Calculated properties

lone Ir ad-atom on Mo(211) by GGA-PBEsol (remark: the same calculation in r2SCAN+rVV10 missed its lab check on barriers) -> hopping diffusion barrier in the easiest direction 0.592 eV, hopping diffusion barrier in the second easiest direction 1.777 eV, barrier for exchange with a surface atom 1.349 eV